HfMoSi (space group P4/nmm)
functional: r2SCAN
net magnetic moment μ: 0.00 μ_B/atom

Mn6Fe7 (space group R-3m)
functional: r2SCAN
G: 83 GPa
elastic modulus: 202 GPa

GaAsO₄ (gallium(III) arsenate) (space group Cmmm), temperature: 300
functional: r2SCAN
lattice thermal conductivity along the most conductive direction at 300 K (BTE, r2SCAN): 41.54 W/m·K
directionally averaged lattice thermal conductivity κl at 300 K for a monoisotopic composition (Peierls–Boltzmann equation, r2SCAN): 31.12 W/m·K
τ_4ph⁻¹/τ_tot⁻¹ for heat-carrying modes (r2SCAN-BTE, T = 300 K): 7.7 %
Λ50 at 300 K (phonon BTE, r2SCAN): 52.1 nm
r2SCAN-BTE κl ∥ a at 300 K: 13.59 W/m·K
BTE-calculated b-direction phonon thermal conductivity κph at 300 K in r2SCAN: 37.29 W/m·K

YCl₃ (yttrium trichloride) (space group R-3c), gap: G0W0
functional: the Bethe-Salpeter equation (on r2SCAN's bands, from G0W0's gap)
theoretical optical gap (first bright exciton, based on the G₀W₀ band gap): 6.53 eV